Calculated properties

| Crystal | Space group | System | Method | Result |
|---|---|---|---|---|
| rubidium ozonide | P2<sub>1</sub>/c, monoclinic | - | OFR2 | density of states within about 0.4 eV of the Fermi level 0.633 states/eV per atom |
| Pb<sub>4</sub>Cd<sub>4</sub>KCs<sub>7</sub> | P1, triclinic | far pair | HSE06 hybrid DFT | calculated widest gap near the Fermi level 0.499 eV; calculated gap between filled and empty levels 0.499 eV; interaction energy of the pair (negative for attraction) -0.012 eV |